Computed values

At the r2SCAN level, an O atom (of a hydroxyl; neighbours Ga at 2.06 Å (which has 6 O), Ga at 2.08 Å (4 O), In at 2.23 Å (6 O); H at 1.034 Å; 1.03 Å from the defect) at interstitial H (charge -1; as a hydroxyl; nearest metals In at 2.5 Å, In at 2.5 Å, Ga at 2.5 Å, Ga at 2.6 Å and In at 2.6 Å) in non-crystalline In-Ga oxide of metal composition In:Ga = 1:2 (remark: not checked against measurements; a learned potential made the glass; metals trap two of the electrons, and in HSE06 such forms are almost never as stable as charge +1; without the cell's charged background, about 0.2 eV higher per unit of positive charge; with the core hole its sign may differ) shows an O 1s binding energy shift in the initial-state approximation, relative to the O mean in the pristine film of 0.18 eV and an initial-state O 1s core-level shift (CLS) from the same atom's binding energy in the pristine structure of 0.53 eV.
At the r2SCAN level, an O atom (bonded to 3 In and 1 Zn; 3.21 Å from the defect) at an O vacancy (charge +2; the missing O was bonded to 3 In and 1 Zn; nearest metals In at 2.3 Å, In at 2.5 Å, In at 2.6 Å, In at 2.8 Å and Zn at 2.9 Å) in non-crystalline In-Zn oxide of metal composition In:Zn = 2:1 (remark: not checked against measurements; a learned potential made the glass; includes a lasting rearrangement of the glass; without the cell's charged background, about 0.2 eV higher per unit of positive charge; with the core hole its sign may differ) shows an O 1s binding energy shift in the initial-state approximation, relative to the O mean in the pristine film of -0.27 eV and an initial-state O 1s core-level shift (CLS) from the same atom's binding energy in the pristine structure of -0.03 eV.
At the r2SCAN level, an O atom (bonded to 1 In and 4 Zn; 3.63 Å from the defect) at interstitial H (charge -1; as H on metal; nearest metals Zn at 1.6 Å, Zn at 1.9 Å, In at 2.2 Å, Zn at 3.0 Å and Zn at 3.1 Å) in non-crystalline In-Zn oxide of metal composition In:Zn = 1:3 (remark: not checked against measurements; a learned potential made the glass; usually not the lowest form at this charge; without the cell's charged background, about 0.2 eV higher per unit of positive charge; with the core hole its sign may differ) shows an O 1s binding energy shift in the initial-state approximation, relative to the O mean in the pristine film of 0.10 eV and an initial-state O 1s core-level shift (CLS) from the same atom's binding energy in the pristine structure of -0.05 eV.
At the r2SCAN level, an O atom (bonded to 2 In and 1 Ga; 2.71 Å from the defect) at an O vacancy holding two H (charge +2; as one H on metal and a hydroxyl; the missing O was bonded to 4 In; nearest metals In at 2.1 Å, In at 2.3 Å, In at 2.5 Å, In at 2.6 Å and Ga at 3.3 Å) in amorphous In-Ga-Zn oxide (In:Ga:Zn = 4:1:1) (remark: not checked against measurements; a learned potential made the glass; without the cell's charged background, about 0.2 eV higher per unit of positive charge; with the core hole its sign may differ) shows an O 1s binding energy shift in the initial-state approximation, relative to the O mean in the pristine film of 0.53 eV and an initial-state O 1s core-level shift (CLS) from the same atom's binding energy in the pristine structure of 0.18 eV.
According to r2SCAN, an O atom (bonded to 1 In, 1 Ga and 1 Zn; 2.78 Å from the defect) at an O vacancy holding one H (charge +1; as H on metal; the missing O was bonded to 1 In, 2 Ga and 1 Zn; nearest metals Ga at 1.8 Å, In at 2.0 Å, Ga at 2.6 Å, Zn at 3.1 Å and Ga at 3.2 Å) in amorphous multicomponent oxide with In, Ga and Zn cations in a mole ratio of 3:2:1 (remark: not checked against measurements; a learned potential made the glass; without the cell's charged background, about 0.2 eV higher per unit of positive charge; with the core hole its sign may differ) has an O 1s binding energy shift in the initial-state approximation, relative to the O mean in the pristine film of 0.05 eV and an initial-state O 1s core-level shift (CLS) from the same atom's binding energy in the pristine structure of 0.23 eV.
According to r2SCAN, an O atom (bonded to 2 In, 1 Ga and 1 Zn; 2.76 Å from the defect) at an O vacancy with one H 6.0 Å away (charge -1; as H on metal; the missing O was bonded to 1 In and 2 Ga; the metals nearest to the vacant site are In at 2.0 Å, Zn at 2.3 Å, Ga at 2.5 Å, Ga at 3.0 Å and In at 3.1 Å) in amorphous multicomponent oxide with In, Ga and Zn cations in a mole ratio of 2:3:1 (remark: not checked against measurements; a learned potential made the glass; it may ionize in a larger cell; metals trap two of the electrons, and in HSE06 such forms are almost never as stable as charge +1; without the cell's charged background, about 0.2 eV higher per unit of positive charge; with the core hole its sign may differ) has an O 1s binding energy shift in the initial-state approximation, relative to the O mean in the pristine film of 0.26 eV and an initial-state O 1s core-level shift (CLS) from the same atom's binding energy in the pristine structure of 0.03 eV.
At the r2SCAN level, an O atom (bonded to 2 In and 2 Zn; 2.77 Å from the defect) at an O vacancy with one H 2.0 Å away (charge -1; as H on metal; the missing O was bonded to 1 In and 3 Zn; the metals nearest to the vacant site are In at 1.6 Å, Zn at 1.9 Å, Zn at 2.1 Å, Zn at 2.6 Å and Zn at 3.3 Å) in non-crystalline In-Zn oxide of metal composition In:Zn = 1:1 (remark: not checked against measurements; a learned potential made the glass; it may ionize in a larger cell; metals trap two of the electrons, and in HSE06 such forms are almost never as stable as charge +1; without the cell's charged background, about 0.2 eV higher per unit of positive charge; with the core hole its sign may differ) shows an O 1s binding energy shift in the initial-state approximation, relative to the O mean in the pristine film of -0.09 eV and an initial-state O 1s core-level shift (CLS) from the same atom's binding energy in the pristine structure of 0.13 eV.
According to r2SCAN, an O atom (bonded to 2 In and 1 Zn; to 2 In, 1 Ga and 1 Zn without the defect; 2.87 Å from the defect) at an O vacancy (charge +2; the missing O was bonded to 2 Ga and 2 Zn; nearest metals Ga at 2.0 Å, Zn at 2.4 Å, Ga at 2.8 Å, Zn at 2.9 Å and Zn at 3.3 Å) in amorphous multicomponent oxide with In, Ga and Zn cations in a mole ratio of 1:4:1 (remark: not checked against measurements; a learned potential made the glass; without the cell's charged background, about 0.2 eV higher per unit of positive charge; with the core hole its sign may differ) has an O 1s binding energy shift in the initial-state approximation, relative to the O mean in the pristine film of -0.70 eV and an initial-state O 1s core-level shift (CLS) from the same atom's binding energy in the pristine structure of -0.19 eV.
At the r2SCAN level, an O atom (bonded to 2 In and 2 Zn; to 1 In and 3 Zn without the defect; 2.29 Å from the defect) at an O vacancy with one H 2.7 Å away (charge -1; as H on metal; the missing O was bonded to 1 In and 3 Zn; the metals nearest to the vacant site are Zn at 1.6 Å, Zn at 1.8 Å, In at 2.0 Å, Zn at 2.2 Å and Zn at 3.1 Å) in amorphous multicomponent oxide with In, Ga and Zn cations in a mole ratio of 5:1:6 (remark: not checked against measurements; a learned potential made the glass; it may ionize in a larger cell; metals trap two of the electrons, and in HSE06 such forms are almost never as stable as charge +1; without the cell's charged background, about 0.2 eV higher per unit of positive charge; with the core hole its sign may differ) shows an O 1s binding energy shift in the initial-state approximation, relative to the O mean in the pristine film of -0.55 eV and an initial-state O 1s core-level shift (CLS) from the same atom's binding energy in the pristine structure of -0.12 eV.
According to r2SCAN, an O atom (bonded to 1 Ga and 2 Zn; 1.78 Å from the defect) at interstitial H (charge -1; as a hydroxyl; nearest metals Zn at 2.5 Å, Zn at 2.5 Å, Zn at 2.8 Å, Zn at 2.9 Å and Ga at 3.0 Å) in amorphous Ga-Zn oxide (Ga:Zn = 1:5) (remark: not checked against measurements; a learned potential made the glass; metals trap two of the electrons, and in HSE06 such forms are almost never as stable as charge +1; includes a lasting rearrangement of the glass; without the cell's charged background, about 0.2 eV higher per unit of positive charge; with the core hole its sign may differ) has an O 1s binding energy shift in the initial-state approximation, relative to the O mean in the pristine film of 0.29 eV and an initial-state O 1s core-level shift (CLS) from the same atom's binding energy in the pristine structure of 0.49 eV.
At the r2SCAN level, an O atom (bonded to 2 In and 1 Zn; to 2 In and 2 Zn without the defect; 3.98 Å from the defect) at interstitial H (charge -1; as a hydroxyl; nearest metals Zn at 2.3 Å, Zn at 2.4 Å, In at 2.4 Å, Zn at 2.5 Å and Ga at 3.3 Å) in amorphous multicomponent oxide with In, Ga and Zn cations in a mole ratio of 2:1:2 (remark: not checked against measurements; a learned potential made the glass; it may ionize in a larger cell; metals trap two of the electrons, and in HSE06 such forms are almost never as stable as charge +1; without the cell's charged background, about 0.2 eV higher per unit of positive charge; with the core hole its sign may differ) shows an O 1s binding energy shift in the initial-state approximation, relative to the O mean in the pristine film of -0.21 eV and an initial-state O 1s core-level shift (CLS) from the same atom's binding energy in the pristine structure of -0.55 eV.
At the r2SCAN level, an O atom (bonded to 3 Ga; 3.22 Å from the defect) at an O vacancy (charge +2; the missing O was bonded to 3 Ga; nearest metals Ga at 1.9 Å, Ga at 2.2 Å, Ga at 2.3 Å, Ga at 3.0 Å and Ga at 3.5 Å) in non-crystalline Ga-Zn oxide of metal composition Ga:Zn = 5:1 (remark: not checked against measurements; a learned potential made the glass; without the cell's charged background, about 0.2 eV higher per unit of positive charge; with the core hole its sign may differ) shows an O 1s binding energy shift in the initial-state approximation, relative to the O mean in the pristine film of 0.62 eV and an initial-state O 1s core-level shift (CLS) from the same atom's binding energy in the pristine structure of 0.12 eV.
At the r2SCAN level, an O atom (bonded to 2 In and 1 Ga; 3.31 Å from the defect) at interstitial H (charge -1; as H on metal; nearest metals In at 1.9 Å, In at 2.0 Å, In at 2.3 Å, Ga at 3.2 Å and In at 3.3 Å) in non-crystalline In-Ga oxide of metal composition In:Ga = 2:1 (remark: not checked against measurements; a learned potential made the glass; usually not the lowest form at this charge; without the cell's charged background, about 0.2 eV higher per unit of positive charge; with the core hole its sign may differ) shows an O 1s binding energy shift in the initial-state approximation, relative to the O mean in the pristine film of -0.16 eV and an initial-state O 1s core-level shift (CLS) from the same atom's binding energy in the pristine structure of -0.16 eV.
At the r2SCAN level, an O atom (bonded to 2 In and 2 Ga; 2.78 Å from the defect) at interstitial H (charge -1; as H on metal; nearest metals Ga at 1.7 Å, In at 1.9 Å, Ga at 2.9 Å, Ga at 3.0 Å and In at 3.5 Å) in non-crystalline In-Ga oxide of metal composition In:Ga = 1:1 (remark: not checked against measurements; a learned potential made the glass; usually not the lowest form at this charge; without the cell's charged background, about 0.2 eV higher per unit of positive charge; with the core hole its sign may differ) shows an O 1s binding energy shift in the initial-state approximation, relative to the O mean in the pristine film of -0.14 eV and an initial-state O 1s core-level shift (CLS) from the same atom's binding energy in the pristine structure of -0.17 eV.
At the r2SCAN level, an O atom (bonded to 1 Ga and 2 Zn; 3.83 Å from the defect) at interstitial H (charge -1; as a hydroxyl; nearest metals Ga at 2.4 Å, Ga at 2.5 Å, Zn at 2.8 Å, Ga at 2.8 Å and Zn at 3.3 Å) in non-crystalline Ga-Zn oxide of metal composition Ga:Zn = 1:2 (remark: not checked against measurements; a learned potential made the glass; it may ionize in a larger cell; metals trap two of the electrons, and in HSE06 such forms are almost never as stable as charge +1; includes a lasting rearrangement of the glass; without the cell's charged background, about 0.2 eV higher per unit of positive charge; with the core hole its sign may differ) shows an O 1s binding energy shift in the initial-state approximation, relative to the O mean in the pristine film of -0.27 eV and an initial-state O 1s core-level shift (CLS) from the same atom's binding energy in the pristine structure of -0.13 eV.
According to r2SCAN, an O atom (bonded to 1 Ga and 3 Zn; 3.22 Å from the defect) at an O vacancy (charge 0; the missing O was bonded to 1 Ga and 2 Zn; nearest metals Ga at 1.5 Å, Zn at 1.6 Å, Zn at 1.7 Å, Zn at 3.5 Å and Zn at 3.6 Å) in non-crystalline Ga-Zn oxide of metal composition Ga:Zn = 1:1 (remark: not checked against measurements; a learned potential made the glass; with the core hole its sign may differ) has an O 1s binding energy shift in the initial-state approximation, relative to the O mean in the pristine film of 0.26 eV and an initial-state O 1s core-level shift (CLS) from the same atom's binding energy in the pristine structure of 0.05 eV.